Calculations on LiCe$_2$O$_2$S$_2$ (space group C2/m, No. 12) with r²SCAN yield a magnetization of 0.097 T and a spin polarization at E$_F$ of 100 %.
With r²SCAN+U, we obtain for Tl$_3$WF$_7$ (space group R3m, No. 160) an incompressibility of 32 GPa.
With r²SCAN+rVV10, we obtain for ScTeCl (space group Pmmn, No. 59) an a-axis hole effective mass of 0.18 mₑ, a hole effective mass along b of 0.41 mₑ and a c-axis hole effective mass of 14 mₑ.
With r²SCAN+U, we obtain for RbCeZn$_2$Cl$_8$ (space group R$\bar{3}$, No. 148) an E(VB) − E(VB−1) in the spin channel of the valence-band maximum of 0.86 eV and an absolute VBM↑–VBM↓ separation of 0.86 eV.